Calculated properties

trigonal Ge$_{5}$Si [P-3m1, No. 164] was studied in GFN1-xTB (tight binding), where its average volume per atom equals 23.9 A^3/atom.
Within r²SCAN, NaLaTiO4 [P4/nmm] is found to have a unit cell dimension a of 3.756 Å, a lattice parameter c of 13.12 Å, a density ρ of 4.911 g/cm³ and an avg. NN distance r$_{NN}$ of 2.055 Å. In the lab, it shows a = 3.76, c = 12.95 Å (tetragonal, X-ray diffraction).
tetragonal Ca$_{4}$SnAs [P4/mmm, No. 123] was studied in DFT-LDA, where its electronic DOS in a window of about ±0.2 eV centered on the Fermi energy equals 0.511 states/eV per atom.
trigonal RbLiZnF$_{6}$ [P312, No. 149] was studied in GGA-PBEsol, where its compression modulus equals 27 GPa.